{"compound": "Ag1 Ti2", "space_group": "I4/mmm, #139", "system": "(101) face, thickness t = 11.3 Å", "method": "HSE06", "theoretical electronic band gap [eV]": 0.00}
{"compound": "Al1 Mg1 Ni2", "space_group": "Fm-3m, #225", "system": "(110) face, thickness t = 8.3 Å", "method": "GGA-PBEsol", "theoretical electronic band gap [eV]": 0.00}